{"compound": "am-SiO₂ with a surface OH concentration of 4.1 per nm²", "system": "C atom (in C6H14NSi; bonded to 2 H and 2 C; one of 2 alike) of the adsorbed product of the step O-H* + SiMe3(NC4H8) → O-SiMe2(NC4H8)* + CH4, surface concentration Γ = 0.69 nm⁻²", "method": "PBEsol ΔSCF on r²SCAN+rVV10 geometries", "remark": "not checked against measurements; one small patch, and a learned potential made the glass; the surface is metastable, as it has a lower form; the product may have lower forms", "core-level C 1s binding-energy shift (relative to C bonded to 2 H and 2 C in gaseous SiMe3(NC4H8)) [eV]": -0.16}